DFT results

In2TeSe (Fmmm); hybrid DFT (HSE06); theoretical lowest direct band-gap energy E_dir 0.366 eV; hole conductivity effective mass (directional harmonic mean) 0.315 m₀
tetragonal CuSnSb (I4mm); r²SCAN+SOC (remark: doubtful: it includes the strain energy of another functional's geometry); E_f 0.25 eV per atom
rhombohedral MgZn5S4Te2 (R3); WC; theoretical lowest direct band-gap energy E_dir 1.320 eV
monoclinic Sc2AlInTe6 (Cm); rev-vdW-DF2; mean atomic volume 30.3 Å³/atom
tetragonal rutile vanadium dioxide, udud magnetic order; LDA (VWN); total magnetic moment per atom 0.00 μB per atom
Y3AsS (P21/m); hybrid DFT (HSE06); E_f -1.57 eV per atom
Sr2Ca2Sb2Te (I4/mmm); hybrid DFT (HSE06); E_f -1.07 eV per atom
tetragonal Ba2CuInO3S (P4/nmm), applied [110]–[001] shear of +3%; PET-OMAD-S (machine-learned potential) (remark: doubtful: the cells may differ in a second way, such as a distortion that only some of them made, so their differences needn't come from the stated change); energy relative to the unstrained structure 2.066 meV per atom
YRhZn4 (F-43m); r²SCAN+rVV10; electron effective mass 0.75 m₀
Hf3Ni2Si3Ge (Cm); r²SCAN-L; theoretical band-gap energy 0.00 eV
monoclinic HgCd3SeTe3 (Cm); hybrid DFT (HSE06); theoretical lowest direct band-gap energy E_dir 0.878 eV
orthorhombic Li2HgSiS2Se2 (Fmm2); TASK (remark: doubtful); hole conductivity effective mass (directional harmonic mean) 1.049 m₀